Calculated properties

4H-SiC, Re substituting for Si, 4H polytype, hexagonal (h) Si site, charge +1, 2 unpaired electrons by GGA-PBEsol (remark: from a small supercell, whose images affect the defect strongly) → on-site force constant of Re (softest direction) 28.3 eV/Å², on-site force constant of Re (intermediate direction) 28.3 eV/Å², on-site force constant of Re (stiffest direction) 28.6 eV/Å²